Calculated properties

When the (001) face of ZrNiSi2 [No. 63] (thickness t = 7.6 Å) is calculated with PBEsol, the work function is 4.4 eV.
When the (010) face of RuNi5 [No. 59] (thickness t = 3.7 Å) is calculated with r2SCAN+rVV10, the work function is 4.3 eV.